r2SCAN+rVV10 gives KLaP2Se6 (P2_1/c, No. 14) a B0 of 27 GPa.
r2SCAN+rVV10 gives rock-salt YBi (Fm-3m) a density of 7.94 g/cm3, an atomization energy per atom of 4.59 eV per atom and a density of states at the Fermi level of 0.115 per eV per atom.
r2SCAN+rVV10 gives Cs4ZnBeSn2Te8 (Cc, No. 9) a formation energy from the elements of -0.79 eV per atom.
DFT (r2SCAN) gives NaZnSnBi (120) (P2_12_12_1, No. 19) an E_surf of 0.41 J m⁻².
DFT (r2SCAN) gives tetragonal zirconium oxysulfide (001) an E_surf of 0.47 J m⁻².
hybrid DFT (HSE06) gives half-Heusler ZrPdPb a calculated bandgap energy of 0.52 eV.
hybrid DFT (HSE06) gives Sr3Ca2YAlSn5O18 (P3) a magnetic moment per atom of 0.00 μB per atom.
r2SCAN+U gives KSrIrWO6 (F-43m, No. 216) an ε(0) of 20.4.
r2SCAN, of the electrons alone, at long wavelengths gives ZrW2O8 (P213) a birefringence magnitude of 0.000 and a refractive index of 1.840.
perturbation theory (r2SCAN) gives Sn3As3P (I2_13, No. 199) (temperature: 900, bands: hse06, carriers: holes, doping: 19) an ε∞ (AMSET input) of 14.3.
DFT (r2SCAN) predicts that SnGeSe4 (P4122) has a magnetic moment per atom of 0.00 μB per atom.
DD-r2SCANH with spin-orbit coupling predicts that ilmenite-type magnesium metastannate (R-3, No. 148) has a DD-r2SCANH minimum direct gap minus fundamental gap of 0.21 eV.
r2SCANh predicts that Pd3SnO8 (P2_1/c, No. 14) has a magnetic moment per atom of 0.00 μB per atom.
DFT (r2SCAN) predicts that Li3Hg (Pm-3m, No. 221) has a shear modulus μ of 12 GPa and an elastic modulus of 32 GPa.
r2SCAN+rVV10 gives K4GeTe4 (P-43n, No. 218) a density of 3.51 g/cm3, a formation energy with respect to competing phases of 3 meV atom⁻¹ and an atomization energy per atom of 2.94 eV per atom.
DFT (r2SCAN) predicts that K2NiF4-type strontium orthotitanate has a shear modulus μ of 82 GPa and an elastic modulus of 207 GPa.